Rb₂KNiF₆ (space group P1̄)
functional: PBE+U
average volume per atom: 17.8 A^3/atom